With HSE06, we obtain for the Co_Ga defect in IGZO in P2/m, No. 10 (with its cations ordered, net spin 4 μB at charge 0 and 3 μB at charge -1) (remark: such energies were too low in their lab check) a vertical photoionization energy (electron release from charge -1) of 1.96 eV and a vertical emission energy if radiative (hole capture at charge -1) of 1.06 eV.